According to r²SCAN, a Ga atom (neighbours O at 1.82, 1.85, 1.86 and 1.91 Å; nearest metal Ga at 3.01 Å; 4.0 Å from the defect) at an O vacancy holding one H (charge 0; as H on metal; the missing O was bonded to 3 Ga; nearest metals Ga at 1.8 Å, Ga at 2.0 Å, Ga at 2.6 Å, Ga at 2.7 Å and Ga at 3.0 Å) in glassy Ga₂O₃ (remark: not checked against measurements; a learned potential made the glass; it may ionize in a larger cell; this method's Ga and In couplings were 30 to 70% too small in two measured radicals; the isotropic part lacks core polarization; this form is never the stable one in HSE06) has an isotropic ⁶⁹Ga hyperfine interaction A_iso of 134 MHz, a smallest-magnitude principal value of the ⁶⁹Ga hyperfine tensor of 132 MHz, a principal value of A(⁶⁹Ga) with the second-largest magnitude of 133 MHz and a ⁶⁹Ga hyperfine coupling Azz (largest-magnitude principal value) of 136 MHz.